Calculated properties

Task: estimate the DFT (PBEsol) result for the (110) surface of Sc5CoNi4 (space group P4/mmm) (4.4 Å film).
Answer: work function 3.32 eV

Q: What does SOGGA give for the (100) surface of NbW2 (space group Cmmm) (9.5 Å film)?
A: The work function is 4.24 eV.

Task: estimate the r2SCAN+D3(BJ)-ATM result for a (100)-oriented surface of orthorhombic La$_3$Cu$_2$Sn$_2$ (space group Immm, #71) (t$_{film}$ = 6.6 Å).
Answer: work function 3.54 eV

Q: What does rVV10 give for a two-dimensional structure of tetragonal MnFeS$_2$ (space group P-4m2, #115) (2-layer stack) (remark: doubtful)?
A: The work function is 5.02 eV.

Task: estimate the DFT (PBEsol) result for a (11-20)-oriented surface of rhombohedral Ni$_2$CuAl$_5$ (space group R3m, #160) (t$_{film}$ = 5.6 Å).
Answer: work function 4.34 eV

Q: What does HISS give for a (100)-oriented slab of In$_8$Se (thickness of about 11 Å, with substitution of the outermost In by Fe) (remark: doubtful: this k-mesh is coarse for a metal)?
A: The work function is 4.46 eV.

Q: What does DFT (PBEsol) give for a (100)-oriented surface of monoclinic NbW$_4$Mo (space group C2/m, #12) (t$_{film}$ = 7.8 Å)?
A: The work function is 4.44 eV.

Q: What does N12 give for the (0001) surface of Au6AgSn8 (space group R-3) (12.5 Å film)?
A: The work function is 3.82 eV.

Task: estimate the r2SCAN+D3(BJ)-ATM+SOC result for a (101)-oriented surface of tetragonal Nb$_2$Pt (space group I4/mcm, #140) (t$_{film}$ = 10.0 Å).
Answer: work function 4.33 eV

Q: What does HSE06 hybrid DFT give for a (101)-oriented surface of tetragonal Mg$_2$Y$_3$ (space group P4/mmm, #123) (t$_{film}$ = 10.9 Å)?
A: The work function is 3.25 eV.

Task: estimate the HSE06 hybrid DFT result for a (100)-oriented surface of orthorhombic GeSiCSn (space group Pmm2, #25) (t$_{film}$ = 5.4 Å).
Answer: work function 4.56 eV

Q: What does MS1 give for a (110)-oriented surface of cubic ZrIrCuAl (space group F-43m, #216) (t$_{film}$ = 4.4 Å)?
A: The work function is 3.76 eV.

Task: estimate the DFT (PBEsol) result for a (010)-oriented surface of orthorhombic La$_6$Ag$_5$Al (space group Cmmm, #65) (t$_{film}$ = 8.0 Å).
Answer: work function 3.08 eV

Q: What does r2SCAN meta-GGA give for a (100)-oriented surface of orthorhombic V$_5$Au (space group Cmmm, #65) (t$_{film}$ = 4.4 Å)?
A: The work function is 4.51 eV.

Q: What does DFT (PBEsol) give for a (100)-oriented surface of monoclinic Ag$_2$Al (space group C2/c, #15) (t$_{film}$ = 3.5 Å)?
A: The work function is 4.48 eV.

Task: estimate the HSE06 hybrid DFT result for a (100)-oriented surface of tetragonal Pt$_8$In (space group I4/mmm, #139) (t$_{film}$ = 12.6 Å).
Answer: work function 5.20 eV

Task: estimate the r2SCAN meta-GGA result for a (11-20)-oriented surface of trigonal NaLiCuF$_6$ (space group P312, #149) (t$_{film}$ = 10.1 Å).
Answer: work function 7.98 eV

Task: estimate the DFT (PBEsol) result for a (010)-oriented surface of orthorhombic NpPt (space group Cmcm, #63) (t$_{film}$ = 15.4 Å).
Answer: work function 3.06 eV

Q: What does r2SCAN meta-GGA give for the (001) surface of VMo2 (space group I4/mmm) (13.8 Å film)?
A: The work function is 3.94 eV.

Task: estimate the r2SCAN meta-GGA result for V$_{Zr}^{0}$ in a sheet of Zr$_2$TaS$_6$ (periodic cell with 27 atoms) (remark: doubtful).
Answer: work function 6.74 eV

Q: What does DFT-LDA give for a (100)-oriented surface of tetragonal CaMnAsH (space group P4/nmm, #129) (t$_{film}$ = 3.8 Å) (remark: doubtful)?
A: The work function is 3.62 eV.

Q: What does DFT (PBEsol) give for the (11-20) surface of WB2 (space group R-3m) (6.0 Å film)?
A: The work function is 4.90 eV.

Q: What does HSE06+D3(BJ) give for a two-dimensional structure of rhombohedral RhSb$_3$S$_8$ (space group R-3m, #166) (1L) (remark: doubtful)?
A: The work function is 5.25 eV.

Task: estimate the DFT (PBEsol) result for a (100)-oriented surface of tetragonal Ba$_2$Y$_2$Bi$_2$S (space group I4/mmm, #139) (t$_{film}$ = 7.7 Å).
Answer: work function 2.84 eV